the third transition state in the aqueous cleavage of the Zr-O bond of ZrF3-OZr(OH)3 (a cluster model of ZrO2) by H2O2 (keeping its O-O bond) (3 further explicit waters, etchant at 1 mol/L, a path on which the metal first binds the new group; at this point: H transfer) was studied in B3LYP-D4/C-PCM, where its distance between the central Zr and the leaving O equals 2.271 Å and its magnitude of the imaginary frequency ν‡ equals 638 cm⁻¹.